GGA-PBE run on HfSiO4 (No. 65), (010) slab, 6.5 Å film finished: conduction band minimum below the vacuum level = 5.48 eV
r2SCAN+D3(BJ) run on CuBiSCl2 (No. 63), (100) slab, 8.0 Å film finished: conduction band minimum below the vacuum level = 4.36 eV
DFT-LDA run on CdMgCl4 (No. 12), nanosheet, 5 layers finished: conduction band minimum below the vacuum level = 4.32 eV
r2SCAN meta-GGA run on elpasolite Cs2NaInCl6, (110) slab, 14.8 Å film finished: conduction band minimum below the vacuum level = 3.67 eV